DFT results

r2SCAN+rVV10 with HSE06 band edges run on cubic ScNiSb (110)/orthorhombic InOF (101) heterostructure finished: valence-band offset (ScNiSb minus InOF) = 3.40 eV, conduction-band offset (ScNiSb minus InOF) = 0.618 eV
r2SCAN+rVV10 with HSE06 band edges run on rhombohedral KNdS2 (10-14)/cubic CuBr (110) heterostructure (remark: 4f levels left out) finished: valence-band offset (KNdS2 minus CuBr) = -0.649 eV, conduction-band offset (KNdS2 minus CuBr) = 0.236 eV
r2SCAN+rVV10 with HSE06 band edges run on pyroxene-type BiGaO3 (010)/tetragonal Sr3SiO5 (110) heterostructure finished: valence-band offset (BiGaO3 minus Sr3SiO5) = -0.795 eV, conduction-band offset (BiGaO3 minus Sr3SiO5) = -3.47 eV
r2SCAN+rVV10 with HSE06 band edges run on cubic CaF2 (111)/CrVO4-type InVO4 (010) heterostructure finished: valence-band offset (CaF2 minus InVO4) = -0.973 eV, conduction-band offset (CaF2 minus InVO4) = 3.87 eV
r2SCAN+rVV10 with HSE06 band edges run on orthorhombic YAlO3 (110)/orthorhombic BaI2 (001) heterostructure finished: valence-band offset (YAlO3 minus BaI2) = -1.91 eV, conduction-band offset (YAlO3 minus BaI2) = 1.55 eV
r2SCAN+rVV10 with HSE06 band edges run on Fm-3m CaF2(111) on I4/mcm CsN3(100) finished: valence-band offset (CaF2 minus CsN3) = -3.21 eV, conduction-band offset (CaF2 minus CsN3) = 0.880 eV
r2SCAN+rVV10 with HSE06 band edges run on cubic BeS (110)/cubic BAs (110) heterostructure finished: valence-band offset (BeS minus BAs) = -2.59 eV, conduction-band offset (BeS minus BAs) = -0.265 eV
r2SCAN+rVV10 with HSE06 band edges run on R-3m MgCN2(01-12) on P42/mnm GeO2(101) finished: valence-band offset (MgCN2 minus GeO2) = 1.27 eV, conduction-band offset (MgCN2 minus GeO2) = 2.54 eV
r2SCAN+rVV10 with HSE06 band edges run on cubic SiC2N4 (100)/monoclinic HgCdO2 (100) heterostructure finished: valence-band offset (SiC2N4 minus HgCdO2) = -0.188 eV, conduction-band offset (SiC2N4 minus HgCdO2) = 3.52 eV
r2SCAN+rVV10 with HSE06 band edges run on zircon-type TbPO4 (100)/zircon-type ZrSiO4 (100) heterostructure (remark: 4f levels left out) finished: valence-band offset (TbPO4 minus ZrSiO4) = -0.000916 eV, conduction-band offset (TbPO4 minus ZrSiO4) = 1.42 eV
r2SCAN+rVV10 with HSE06 band edges run on zircon GdVO4 (110)/cubic CsBr (110) heterostructure (remark: 4f levels left out) finished: valence-band offset (GdVO4 minus CsBr) = -1.70 eV, conduction-band offset (GdVO4 minus CsBr) = -2.81 eV
r2SCAN+rVV10 with HSE06 band edges run on trigonal CaMg2Sb2 (0001)/rhombohedral GeSb2Te4 (0001) heterostructure finished: valence-band offset (CaMg2Sb2 minus GeSb2Te4) = 0.212 eV, conduction-band offset (CaMg2Sb2 minus GeSb2Te4) = 1.16 eV
r2SCAN+rVV10 with HSE06 band edges run on P-6m2 GaSe(0001) on P-3m1 Er2O2Se(0001) (remark: 4f levels left out) finished: valence-band offset (GaSe minus Er2O2Se) = -1.05 eV, conduction-band offset (GaSe minus Er2O2Se) = -2.25 eV
r2SCAN+rVV10 with HSE06 band edges run on cubic CdS (110)/cuprite Cu2O (110) heterostructure finished: valence-band offset (CdS minus Cu2O) = -0.819 eV, conduction-band offset (CdS minus Cu2O) = -0.661 eV
r2SCAN+rVV10 with HSE06 band edges run on hexagonal AlN (10-10)/cubic BP (100) heterostructure finished: valence-band offset (AlN minus BP) = -2.18 eV, conduction-band offset (AlN minus BP) = 1.51 eV
r2SCAN+rVV10 with HSE06 band edges run on cubic ZnSe (110)/hexagonal GaN (11-20) heterostructure finished: valence-band offset (ZnSe minus GaN) = 0.477 eV, conduction-band offset (ZnSe minus GaN) = -0.381 eV
r2SCAN+rVV10 with HSE06 band edges run on P21/c ZnAs2(100) on I-4 Cu2ZnSnS4(001) finished: valence-band offset (ZnAs2 minus Cu2ZnSnS4) = 0.471 eV, conduction-band offset (ZnAs2 minus Cu2ZnSnS4) = 0.0212 eV
r2SCAN+rVV10 with HSE06 band edges run on tetragonal RbN3 (112)/tetragonal Cu2HgSiTe4 (110) heterostructure, lattice match 2 finished: valence-band offset (RbN3 minus Cu2HgSiTe4) = -1.97 eV, conduction-band offset (RbN3 minus Cu2HgSiTe4) = 2.90 eV
r2SCAN+rVV10 with HSE06 band edges run on F-43m NbRuSb(100) on F-43m InP(100), fit 2 finished: valence-band offset (NbRuSb minus InP) = 0.363 eV, conduction-band offset (NbRuSb minus InP) = -0.0259 eV
r2SCAN+rVV10 with HSE06 band edges run on orthorhombic InI (001)/tetragonal CdAs2 (100) heterostructure, lattice match 2 finished: valence-band offset (InI minus CdAs2) = -0.101 eV, conduction-band offset (InI minus CdAs2) = 0.406 eV
r2SCAN+rVV10 with HSE06 band edges run on trigonal SrZn2P2 (0001)/cubic CaO (100) heterostructure finished: valence-band offset (SrZn2P2 minus CaO) = 2.36 eV, conduction-band offset (SrZn2P2 minus CaO) = -1.51 eV
r2SCAN+rVV10 with HSE06 band edges run on monoclinic LaTaO4 (100)/hexagonal Si3N4 (10-10) heterostructure finished: valence-band offset (LaTaO4 minus Si3N4) = -2.93 eV, conduction-band offset (LaTaO4 minus Si3N4) = -3.72 eV
r2SCAN+rVV10 with HSE06 band edges run on cubic Ar (100)/HfO2 (010) (Pbca) heterostructure finished: valence-band offset (Ar minus HfO2) = -2.86 eV, conduction-band offset (Ar minus HfO2) = 1.54 eV
r2SCAN+rVV10 with HSE06 band edges run on cubic InAs (110)/cubic antiperovskite Sr3BiN (110) heterostructure finished: valence-band offset (InAs minus Sr3BiN) = -1.06 eV, conduction-band offset (InAs minus Sr3BiN) = -1.50 eV
r2SCAN+rVV10 with HSE06 band edges run on monoclinic HfO2 (111)/tetragonal XeF2 (101) heterostructure finished: valence-band offset (HfO2 minus XeF2) = 1.22 eV, conduction-band offset (HfO2 minus XeF2) = 3.00 eV
r2SCAN+rVV10 with HSE06 band edges run on tetragonal Ga2AsP (100) [zincblende (110)]/cubic AlAs (110) heterostructure finished: valence-band offset (Ga2AsP minus AlAs) = 0.414 eV, conduction-band offset (Ga2AsP minus AlAs) = 0.194 eV
r2SCAN+rVV10 with HSE06 band edges run on Pnnm FeAs2(101) on P-4m2 AlInP2(100) [zincblende (110)] finished: valence-band offset (FeAs2 minus AlInP2) = 0.298 eV, conduction-band offset (FeAs2 minus AlInP2) = -0.565 eV
r2SCAN+rVV10 with HSE06 band edges run on Fd-3m ZnGa2O4(110) on R-3m B6As(10-11) finished: valence-band offset (ZnGa2O4 minus B6As) = -1.89 eV, conduction-band offset (ZnGa2O4 minus B6As) = -0.864 eV
r2SCAN+rVV10 with HSE06 band edges run on tetragonal InGaP2 (100) [zincblende (110)]/hexagonal InGaO3 (11-20) heterostructure finished: valence-band offset (InGaP2 minus InGaO3) = 2.54 eV, conduction-band offset (InGaP2 minus InGaO3) = 1.03 eV
r2SCAN+rVV10 with HSE06 band edges run on monoclinic NdPO4 (001)/chalcopyrite AgGaTe2 (101) heterostructure (remark: 4f levels left out) finished: valence-band offset (NdPO4 minus AgGaTe2) = -3.58 eV, conduction-band offset (NdPO4 minus AgGaTe2) = 2.87 eV
r2SCAN+rVV10 with HSE06 band edges run on cubic BAs (110)/cubic PbTe (100) heterostructure finished: valence-band offset (BAs minus PbTe) = 0.347 eV, conduction-band offset (BAs minus PbTe) = 1.72 eV
r2SCAN+rVV10 with HSE06 band edges run on I-42m Zr3GeO8(001) on P42/nmc ZrO2(001) finished: valence-band offset (Zr3GeO8 minus ZrO2) = 0.0441 eV, conduction-band offset (Zr3GeO8 minus ZrO2) = 0.0671 eV